Calculated properties

[DFT (PBEsol)] AuRb4Cl3 (Cmmm, #65), at the lattice parameters of Rb4AuBr3 (remark: without LO-TO splitting): highest phonon wavenumber at q = 0 (without LO–TO splitting) = 114 cm⁻¹
[SevenNet-0 (machine-learned potential)] SnLa3O (Pm-3m, #221) (remark: without LO-TO splitting): highest phonon wavenumber at q = 0 (without LO–TO splitting) = 153 cm⁻¹
[optB88-vdW] Ir3Ga2Al (P4/mmm) (remark: without LO-TO splitting): highest phonon wavenumber at q = 0 (without LO–TO splitting) = 360 cm⁻¹
[DFT (PBEsol)] Pt2Ta (Cmcm, #63), uniaxial [100] strain of +1.5%, laterally clamped (remark: without LO-TO splitting): highest phonon wavenumber at q = 0 (without LO–TO splitting) = 171 cm⁻¹